NiLuO₂ (space group No. 193), double counting: following, bands: pbesol, kelvin: 600 by PBEsol+DMFT at 600 K => share of one kind of magnetic ion in the states at the poorer edge of the gap by DMFT 75 %
V₂SiO₄ (space group No. 70) by PBEsol+DMFT at 600 K => share of one kind of magnetic ion in the states at the poorer edge of the gap by DMFT 87 %